Within MACE-MPA-0 (machine-learned potential), the orthorhombic WPtPd(100) surface in Imm2, no. 44 (film 4.1 angstroms in thickness) is found to have a surface energy σ of 2.72 J/m2.
Within DFT-r2SCAN, cadmium substituting for palladium (4-fold site) in orthorhombic dipalladium silicide in Pnma, no. 62 (1 in every 16 substituted) is found to have a cell parameter a of 6.401 Å, a b of 3.686 Å, a lattice parameter c of 7.384 Å, a doped-site bond distance d_avg, averaged over the 4 nearest neighbours of 2.611 Å and a ΔV/V (per-atom volumes) of 2.206 %.